Calculated properties

At the DFT-r2SCAN level, Sr4GeTeI2 in P2/m (-1.5% uniaxial strain along [100]) shows a maximum first-shell bond length around iodine of 3.731 Å and a mean transverse strain ε_trans of 0.389 %.
At the r2SCAN+rVV10 level, SrPb₂O₂I₂ in C2/m ((001) biaxial strain, ε = +3%) shows a maximum first-shell bond length around iodine of 3.250 Å and an out-of-plane strain ε_⊥ for the (001) orientation of -2.607 %.
According to r2SCAN+D3(BJ), LuBrI₂ in P2₁/m ((010) biaxial strain, ε = -1.5%) has a maximum first-shell bond length around iodine of 3.026 Å and an out-of-plane strain ε_⊥ for the (010) orientation of 0.344 %.
According to DFT-r2SCAN, Rb₂NaGaI₄ in P2/m (pressurized to 4 GPa) has a maximum first-shell bond length around iodine of 3.467 Å and a volume change of -16.96 %.